Calculated properties

We ran HSE06 on W2Mo in Cmmm, #65 and found that its ΔE_f is -0.01 eV atom⁻¹.
We ran LDA on NbRh3Ge2 in P4/mmm (remark: doubtful: it includes the strain energy of another functional's geometry) and found that its ΔE_f is -0.39 eV atom⁻¹.
As measured, TiS2 (hexagonal, P-3m1) has a formation enthalpy of -407.1 kJ/mol (298 K). We ran PET-OMAD-S (machine-learned potential) on cubic TiS2 in Fd-3m and found that its ΔE_f is -1.35 eV atom⁻¹.
When Ti5Ta in P-62m, #189 is calculated with PET-OMat-S (machine-learned potential), the ΔE_f is 0.05 eV atom⁻¹.
When ScPdGa in P-6m2, #187 is calculated with HSE06, the ΔE_f is -0.95 eV atom⁻¹.
When MoRu5Al4 in P4/mmm, #123 is calculated with revTPSS, the ΔE_f is -0.52 eV atom⁻¹.
We ran PBEsol on CaSn2Se3 in P-3m1, #164 and found that its ΔE_f is -0.94 eV atom⁻¹.
When Sc3Sb2Te in P-3m1, #164 is calculated with PBEsol, the ΔE_f is -1.08 eV atom⁻¹.
We ran SCAN on YCuSe2 in R-3m, #166 (remark: doubtful: it includes the strain energy of another functional's geometry) and found that its ΔE_f is -1.28 eV atom⁻¹.
We ran rSCAN on MgIn2ZnF6 in Fm-3m, #225 and found that its ΔE_f is -2.63 eV atom⁻¹.
When ScZrV2Sb2 in I4mm, #107 is calculated with SCAN+rVV10, the ΔE_f is -0.59 eV atom⁻¹.
When ZrTaNb in P3m1 is calculated with PET-OMat-S (machine-learned potential), the ΔE_f is 0.07 eV atom⁻¹.